| Compound | Symmetry | Functional | Result |
|---|---|---|---|
| sodium praseodymium thulium selenide (Na3Pr2TmSe6) | C2/m | r2SCAN+rVV10 | minimum Tm–Se interatomic distance 2.84 Å; minimum Pr–Se interatomic distance 2.96 Å; minimum Na–Se interatomic distance 2.99 Å |
| C10H10Br4Cl2N2O2U | P-1 | r2SCAN+rVV10 | minimum N–H interatomic distance 1.02 Å; minimum H–C interatomic distance 1.08 Å; minimum C–C interatomic distance 1.37 Å; minimum C–Cl interatomic distance 1.71 Å; minimum U–O interatomic distance 1.78 Å; minimum H–Br interatomic distance 2.62 Å |
| praseodymium copper antimonide (PrCuSb2) | P4/nmm | r²SCAN | minimum Cu–Sb interatomic distance 2.65 Å; minimum Sb–Sb interatomic distance 3.07 Å; minimum Pr–Sb interatomic distance 3.26 Å |
| silver bismuth selenide (AgBi2Se4) | C2/m | r2SCAN+rVV10 | minimum Ag–Se interatomic distance 2.67 Å; minimum Bi–Se interatomic distance 2.81 Å |
| manganese nickel sulfide (MnNi5S) | P4/mmm | r²SCAN | minimum Ni–S interatomic distance 2.23 Å; minimum Mn–Ni interatomic distance 2.53 Å |
| CsCaI2Br | P4/mmm | r2SCAN+rVV10 | minimum Ca–Br interatomic distance 2.81 Å; minimum Ca–I interatomic distance 3.07 Å; minimum Cs–I interatomic distance 4.16 Å |
| Hf-Ir-Sn compound Hf2Ir5Sn | Pbam | r²SCAN | minimum Hf–Ir interatomic distance 2.71 Å; minimum Ir–Sn interatomic distance 2.73 Å; minimum Ir–Ir interatomic distance 2.79 Å |
| yttrium copper magnesium oxide (YCuMg14O16) | P4/mmm | r²SCAN | minimum Mg–O interatomic distance 2.02 Å; minimum Cu–O interatomic distance 2.13 Å; minimum Y–O interatomic distance 2.13 Å |
| Sc-Mg-Sn compound ScMgSn2 | I4/mmm | r²SCAN | minimum Sc–Mg interatomic distance 3.17 Å; minimum Sn–Sn interatomic distance 3.17 Å |
| Ca5Al2Si3O14 | C2/c | r²SCAN | minimum Si–O interatomic distance 1.59 Å; minimum Al–O interatomic distance 1.87 Å; minimum Ca–O interatomic distance 2.24 Å |
| Ta4VRu3 | P4/mmm | r²SCAN | minimum Ta–Ru interatomic distance 2.71 Å; minimum Ta–V interatomic distance 2.71 Å |
| lithium cadmium neptunium oxide (LiCdNp2O8) | Cmm2 | r2SCAN+U | minimum Np–O interatomic distance 1.86 Å; minimum Li–O interatomic distance 2.18 Å; minimum Cd–O interatomic distance 2.19 Å |